DFT-PBEsol run on AgCu2Bi (space group No. 216), at the lattice parameters of AgCu2Sn finished: average distance from each atom to its closest neighbor = 2.721 Å, ⟨dNN⟩ (Bi site, 8-fold coordination) = 2.721 Å